{"formula": "the reaction Sc(Me-amd)Cp2(g) + 3/2 SiH3N(CH3)2(g) → ScSi(s) + 27/4 C2H4(g) + 7/2 HCN(g) + 1/2 SiH4(g)", "case": "Me-amd: N,N'-dimethylacetamidinate", "xc": "ωB97M(2) with measured sublimation enthalpies and rev-vdW-DF2's formation energy of the solid", "remark": "the same calculation in ωB97M-V missed its lab check", "reaction enthalpy at 298 K [eV]": 9.04}
{"formula": "overall deposition reaction Ti(CH3)Cl3(g) + 2 SiH4(g) → TiSi2(s) + 2 H2(g) + CH4(g) + 3 HCl(g)", "xc": "CCSD(T) with measured sublimation enthalpies and rev-vdW-DF2's formation energy of the solid", "reaction enthalpy at 298 K [eV]": 0.32}
{"formula": "reaction 1/3 [CuCl]3(g) + 1/2 CH3CH(CH3)OH(g) → Cu(s) + 1/2 CH3C(CH3)O(g) + HCl(g)", "xc": "ωB97M-V with measured sublimation enthalpies", "remark": "this method missed its lab check", "reaction enthalpy at 298 K [eV]": 0.25}